First-principles data

Task: estimate the DFT-PBEsol result for the Tl_{Ge} defect (site 1 of 3) in BaGe2 (barium digermanide) [Pnma] (on 1 of 32 sublattice sites).
Answer: substitution energy 0.92 eV